Simulation summary

At the harmonic transition-state theory on RPBE//rev-vdW-DF2 level, H–acac bond cleavage in adsorbed Hacac to give acac* and H* on the (110) face of Mo (Hacac: acetylacetone (enol), acac: acetylacetonate) shows a log10 of the forward rate constant in s⁻¹ (200 °C) of 9.5, a log10 of the forward rate constant in s⁻¹ (300 °C) of 10.2, a log10 of the forward rate constant in s⁻¹ (400 °C) of 10.8, a log10 of the backward rate constant in s⁻¹ (300 °C, per site at unit coverages) of -2.1 and a log10 of the reaction probability per collision from the gas (300 °C) of -3.9.

According to harmonic transition-state theory on rev-vdW-DF2, the dissociation of adsorbed CH3NC(CH3)NCH2 into adsorbed CH3NC(CH3)NCH and H on Ru(10-15) (remark: this method missed its lab check on barriers) has a log10 of the forward rate constant in s⁻¹ (200 °C) of 6.1, a log10 of the forward rate constant in s⁻¹ (300 °C) of 7.2, a log10 of the forward rate constant in s⁻¹ (400 °C) of 8.0, a log10 of the backward rate constant in s⁻¹ (300 °C, per site at unit coverages) of 6.1 and a log10 of the reaction probability per collision from the gas (300 °C) of 0.0.